Task: estimate the DFT-HSE06 result for Sn_Ga with added H near the a-Al2O3/a-InGaZnO4 interface (distance from interface 1 into the amorphous InGaZnO4: 2.5 Å) (remark: one site in one model; includes a wider rearrangement of the stack; not checked against measurements).
Answer: binding energy (positive if bound) relative to interstitial H 4.7 Å into the amorphous InGaZnO4, Fermi level at the VBM of amorphous InGaZnO4 -0.23 eV, Eb (positive if bound) vs. interstitial H 4.7 Å into amorphous InGaZnO4, EF at mid-gap of amorphous InGaZnO4 -0.23 eV and Eb (positive if bound) vs. interstitial H 4.7 Å into amorphous InGaZnO4, EF at the conduction band minimum of amorphous InGaZnO4 -0.23 eV